We ran r2SCAN+rVV10 on trigonal GaSn₂Sb [P3m1] and found that its atomic volume is 32 A^3/atom.

When tetragonal Na₂CoSn₅ [I4̄2d] is calculated with r2SCAN, the ΔEf is 0.0 eV per atom.

We ran r2SCAN on trigonal Co₃MnO₈ [P3̄m1] and found that its atomic volume is 9 A^3/atom.

We ran r2SCAN+U on monoclinic SrMnGa₂O₆ [P2₁/c] and found that its ΔEf is -2.3 eV per atom.

When In3AsS6 [R-3m] is calculated with r2SCAN+rVV10, the magnetic moment is 0.0 μB per atom.

When monoclinic AuVSe₃ [Pm] is calculated with r2SCAN+rVV10 (remark: the magnetic order is undecided), the max. atomic moment is 1.09 μB, the saturation magnetisation μ_0M_s is 0.10 T and the energy of the lowest non-ferromagnetic order relative to the ferromagnetic state is 0.0 meV per magnetic atom.

We ran r2SCAN on rhombohedral AgHg₃Si₂OF₁₃ [R3m] (remark: with spin-orbit coupling) and found that its decomposition energy (negative if stable) is 91 meV/atom.

When orthorhombic Co₄AgZn₅ [C222₁] is calculated with PBEsol, the magnetic moment is 0.5 μB per atom.

When trigonal MgBe₈C₃N₂ [P3̄m1] is calculated with the RPA on formation and cohesion (on r2SCAN's orbitals), the ACFDT-RPA formation energy is -0.66 eV per atom and the RPA cohesive energy is 4.79 eV per atom.

When a tetragonal AgCuFe₂Te₄(123) slab [I4̄] is calculated with r2SCAN+rVV10 (remark: may be polar), the specific surface energy is 0.4 J/m2.

We ran r2SCANh on SrGa4O7 [P63/m] and found that its magnetic moment is 0.0 μB per atom.

We ran HSE06 on tetragonal Sr₃La₂Sb₄ [P4₁2₁2] and found that its calculated min. direct gap is 1.12 eV and its density ρ is 5.43 g/cm^3.